First-principles data

| compound | symmetry | system | functional | remark | result |
|---|---|---|---|---|---|
| Pd2AuIn | P4/mmm | Cd substituting for Au, 1 in 8 | r²SCAN | - | density of electronic states g(E) within roughly 0.4 eV on either side of the Fermi level 0.228 states/eV per atom |
| Hf4Ni2AsP | No. 2 | - | GGA-PBEsol | - | density of electronic states g(E) within roughly 0.4 eV on either side of the Fermi level 0.653 states/eV per atom; energy of mixing ΔE_mix (reference states: Hf2NiP and Hf2NiAs, both in space group P21/m) 2.743 meV atom⁻¹ |
| YPt5Pd2 | No. 55 | Ni_Pd center, 1 in every 8 substituted | GGA-PBEsol | - | density of electronic states g(E) within roughly 0.4 eV on either side of the Fermi level 1.065 states/eV per atom; spin polarization around the Fermi energy -4.42 %; total spin magnetic moment of the cell 1.109 μB; highest spin moment of any atom 0.465 μB |
| BaRh2GaAs | No. 107 | Al_Ga center, 1 in every 5 substituted | MS0 | - | density of electronic states g(E) within roughly 0.4 eV on either side of the Fermi level 0.296 states/eV per atom |
| Fe10CoNi | No. 2 | - | TM | - | density of electronic states g(E) within roughly 0.4 eV on either side of the Fermi level 0.693 states/eV per atom; spin polarization around the Fermi energy -28.23 %; highest spin moment of any atom 2.619 μB |
| Zn2Ga3Al6 | No. 166 | V_Al[0] center (next to 9 Al and 3 Zn), 44-atom supercell | r²SCAN+SOC | - | density of electronic states g(E) within roughly 0.4 eV on either side of the Fermi level 0.354 states/eV per atom |
| vanadium monoboride (VB) | No. 62 | N_i[0] center, 32-atom supercell | GGA-PBEsol | - | density of electronic states g(E) within roughly 0.4 eV on either side of the Fermi level 0.353 states/eV per atom |
| Sc3Si5 | No. 157 | Si_Sc[0] center, 24-atom supercell | AM05 | doubtful: the average over energy may be far from the value at the Fermi level itself, and can even change the other way | density of electronic states g(E) within roughly 0.4 eV on either side of the Fermi level 0.361 states/eV per atom |
| MgLa2Zn3Al4 | No. 115 | Zn_i[0] center, 30-atom supercell | HSE | - | density of electronic states g(E) within roughly 0.4 eV on either side of the Fermi level 0.236 states/eV per atom |
| dihafnium silicide (Hf2Si) | No. 140 | Be_Si center, 1 in every 8 substituted | optB86b-vdW | - | density of electronic states g(E) within roughly 0.4 eV on either side of the Fermi level 0.640 states/eV per atom |
| Zr2Zn3 | No. 127 | V_Zn[0] center (9-fold site), 30-atom supercell | HSE | - | density of electronic states g(E) within roughly 0.4 eV on either side of the Fermi level 0.387 states/eV per atom |
| Sr3PdP4 | No. 71 | Ba_Sr center (8-fold site), 1 in every 12 substituted | optB88-vdW | - | density of electronic states g(E) within roughly 0.4 eV on either side of the Fermi level 0.303 states/eV per atom |